Computed values

Within r²SCAN, Y6In2ON (Fm-3m) is found to have an unscreened free-carrier plasma energy ħω_p of 3.25 eV, a ħω of the lowest plasmon of 0.72 eV, a transparency window width above the plasmon energy of 0.00 eV, a localized surface plasmon resonance quality factor −ε_1/ε_2 at 633 nm of 0.12, an absorptance averaged over the solar spectrum in the opaque limit of 50 % and a T_vis of a 10 nm film of 24 %. La2PTe (R-3m, #166) was studied in r2SCAN+rVV10, where its unscreened free-carrier plasma energy ħω_p equals 3.50 eV, its unscreened plasma energy (minimum over polarisation directions) equals 2.76 eV, its ħω of the lowest plasmon equals 1.45 eV, its transparency window width above the plasmon energy equals 0.00 eV, its absorptance averaged over the solar spectrum in the opaque limit equals 65 % and its T_vis of a 10 nm film equals 63 %.